DFT results

At the r²SCAN level, HoRuB2 (#62) shows an interband ε2 (3 eV) of 14 and an interband ε2 (5 eV) of 10.